Simulation summary

Task: estimate the LDA on r2SCAN+rVV10 geometries result for a freestanding (100)-oriented tetragonal Hf0.5Zr0.5O2 (P42/nmc) thin film with a thickness of 3 cation layers (indexed with a = 3.6 Å, b = 3.6 Å, c = 5.2 Å, alternating Hf/Zr layers, no adsorbates) (remark: not checked against measurements; the film left that phase as it relaxed, and what it became depends on the search).
Answer: surface excess energy per unit area relative to the parent crystal, averaged over both sides 1.679 J m-2, E − E(bulk monoclinic P21/c) 1380.5 meV per cation and abs(E_vac(top face) − E_vac(bottom face)) 0.10 eV

Q: What does r2SCAN on r2SCAN+rVV10 geometries give for a free-standing (011) film of 8 cation layers cut from polar orthorhombic (Pca21) HfO2 (polar axis c, with 3 H2O taken up on each face per 37 Å² cell) (remark: not checked against measurements; includes the effect of the field from its faces' net charge)?
A: The slab energy in excess of the bulk crystal and free H2O at 0 K, divided by the total area of both surfaces is 0.008 J m-2 and the formation energy relative to monoclinic P21/c bulk and gas-phase H2O at 0 K is 64.0 meV per cation.

Task: estimate the r2SCAN on r2SCAN+rVV10 geometries result for a slab model of the orthorhombic Pca21 ZrO2 (111) surface (free-standing, 3 cation layers) (polar axis: c, adsorbed H2O: 4 per face, cell area: 46 Å²) (remark: not checked against measurements; includes the effect of the field from its faces' net charge).
Answer: slab energy in excess of the bulk crystal and free H2O at 0 K, divided by the total area of both surfaces -0.285 J m-2 and formation energy relative to monoclinic P21/c bulk and gas-phase H2O at 0 K -85.6 meV per cation